Calculations on trigonal Bi2In3 [P-3m1] (using the In3Sb2 cell parameters) with DFT-PBEsol yield a DOS near E_F (about ±0.2 eV) of 0.378 states/eV per atom. With DFT-r2SCAN, we obtain for cubic PdAuZrMg [F-43m] a DOS near E_F (about ±0.2 eV) of 0.642 states/eV per atom and a Fermi velocity averaged over the Fermi surface of 5.277 10⁵ m/s. With DFT-r2SCAN, we obtain for cubic CoMn2Ge [F-43m] (strained +4.5% in shear between [110] and [001]) (remark: doubtful: the run may have ended in a false, metastable or unconverged electronic or spin state) a DOS near E_F (about ±0.2 eV) of 0.448 states/eV per atom, a Fermi velocity averaged over the Fermi surface of 4.347 10⁵ m/s, a near-E_F spin polarization of -16.52 %, a largest on-site spin moment of 3.815 μB, a strain energy of 6.106 meV per atom and a shear stress σ_s of 3.240 GPa. Calculations on triclinic Al5Cu [P-1] (using the AgAl5 cell parameters) with optB86b-vdW yield a DOS near E_F (about ±0.2 eV) of 0.370 states/eV per atom. With DFT-r2SCAN, we obtain for rhombohedral GaHf2C [R-3m] a DOS near E_F (about ±0.2 eV) of 0.258 states/eV per atom and a Fermi velocity averaged over the Fermi surface of 6.953 10⁵ m/s. With PBEsol+SOC, we obtain for trigonal SnMo2S6 [P-3m1] (using the Hf2SnS6 cell parameters) a DOS near E_F (about ±0.2 eV) of 0.601 states/eV per atom and a largest on-site spin moment of 0.000 μB. Calculations on tetragonal CuIrAg4 [I422] with DFT-HSE06 yield a DOS near E_F (about ±0.2 eV) of 0.262 states/eV per atom. With SG4, we obtain for hexagonal CuNiTa [P-6m2] a DOS near E_F (about ±0.2 eV) of 0.675 states/eV per atom, a Fermi velocity averaged over the Fermi surface of 4.444 10⁵ m/s, a polarization-averaged intraband plasma energy of 5.669 eV, an ab-plane unscreened plasma frequency of 5.207 eV, an ω_p ∥ c of 6.493 eV and a product of resistivity and electron mean free path, averaged over directions of 7.813 10⁻¹⁶ Ω m². Calculations on orthorhombic Al2GaRuSc3Ge2 [Amm2] with DFT-PBEsol yield a DOS near E_F (about ±0.2 eV) of 0.279 states/eV per atom, a Voigt–Reuss–Hill shear modulus of 74.25 GPa, a Young's modulus E in the Hill approximation of 182.3 GPa, a polycrystalline Poisson's ratio ν (Hill average) of 0.228, a longitudinal acoustic velocity (polycrystalline average) of 6.207 km s⁻¹ and a polycrystalline transverse sound velocity of 3.687 km s⁻¹. With DFT-PBEsol, we obtain for hexagonal Al3Pd2Sr [P6/mmm] a DOS near E_F (about ±0.2 eV) of 0.605 states/eV per atom, a Voigt–Reuss–Hill shear modulus of 47.14 GPa, a Young's modulus E in the Hill approximation of 121.6 GPa, a second-order elastic constant C11 of 143.8 GPa, a second-order elastic constant C12 of 49.63 GPa and a second-order elastic constant C13 of 77.70 GPa. With WC, we obtain for A15 PtNb3 [Pm-3n] a DOS near E_F (about ±0.2 eV) of 1.304 states/eV per atom. With PBEsol+SOC, we obtain for hexagonal ZrAlSiN [P6_3mc] a DOS near E_F (about ±0.2 eV) of 0.575 states/eV per atom. With WC, we obtain for tetragonal Al2Ni3PdTi2 [P-4m2] a DOS near E_F (about ±0.2 eV) of 0.840 states/eV per atom. Calculations on cubic AgGeSb [F-43m] (using the AgSnSb cell parameters) with DFT-r2SCAN yield a DOS near E_F (about ±0.2 eV) of 0.261 states/eV per atom and a Fermi velocity averaged over the Fermi surface of 5.361 10⁵ m/s. With vdW-DF-C09, we obtain for rhombohedral Cu3Pt2 [R-3m] ((0001) biaxial strain, ε_∥ = +2.4%, ε_⊥ = 0) a DOS near E_F (about ±0.2 eV) of 0.396 states/eV per atom, a strain energy of 22.95 meV per atom and a mean biaxial stress (tension positive) of 10.66 GPa. With DFT-HSE06, we obtain for fluorite-type In2Pt (uniaxially strained by +2.25% along [110], zero transverse strain) a DOS near E_F (about ±0.2 eV) of 0.338 states/eV per atom, a Fermi velocity averaged over the Fermi surface of 12.93 10⁵ m/s, a strain energy of 5.517 meV per atom and a longitudinal stress in uniaxial tension (+) or compression (−) of 3.550 GPa. With LAK, we obtain for Lu2RuAgC [P4/mmm] a DOS near E_F (about ±0.2 eV) of 0.454 states/eV per atom. With rev-vdW-DF2, we obtain for cubic Ta2VNb [Fm-3m] (using the NbVMo2 cell parameters) a DOS near E_F (about ±0.2 eV) of 1.425 states/eV per atom and a Fermi velocity averaged over the Fermi surface of 4.942 10⁵ m/s. With DFT-HSE06, we obtain for Ti2CuIn [P4/mmm] (on the lattice of Ti2PdIn) a DOS near E_F (about ±0.2 eV) of 0.444 states/eV per atom and a near-E_F spin polarization of 15.45 %. With DFT-HSE06, we obtain for rhombohedral CuPtSr2 [R3m] (using the Sr2NiCu cell parameters) a DOS near E_F (about ±0.2 eV) of 0.668 states/eV per atom and a Fermi velocity averaged over the Fermi surface of 4.481 10⁵ m/s. Calculations on Pt [Fm-3m] (+1.5% biaxial strain in the (111) plane) with r²SCAN+SOC yield a DOS near E_F (about ±0.2 eV) of 1.555 states/eV per atom, a Fermi velocity averaged over the Fermi surface of 4.121 10⁵ m/s, a polarization-averaged intraband plasma energy of 7.517 eV, an ab-plane unscreened plasma frequency of 7.293 eV, an ω_p ∥ c of 7.947 eV and a product of resistivity and electron mean free path, averaged over directions of 4.427 10⁻¹⁶ Ω m². Experiment gives unstrained Pt (Fm-3m) a plasma energy of 5.1 eV and a plasma energy of 6.6 eV (300 K, infrared Drude fit). Calculations on beta-MoB [Cmcm] (+1.6% biaxial strain in the (001) plane, other dimensions held) with DFT-r2SCAN yield a DOS near E_F (about ±0.2 eV) of 0.461 states/eV per atom, a Fermi velocity averaged over the Fermi surface of 5.768 10⁵ m/s and a mean biaxial stress (tension positive) of 11.16 GPa. Calculations on V2Pt3Zn [P4/mmm] (+1.5% uniaxial strain along [001]) with r²SCAN+SOC yield a DOS near E_F (about ±0.2 eV) of 0.566 states/eV per atom, a strain energy of 2.494 meV per atom and a longitudinal stress in uniaxial tension (+) or compression (−) of 3.761 GPa. Calculations on tetragonal RuIrW2 [P4/mmm] with DFT (LDA) yield a DOS near E_F (about ±0.2 eV) of 0.752 states/eV per atom and a Fermi velocity averaged over the Fermi surface of 5.687 10⁵ m/s.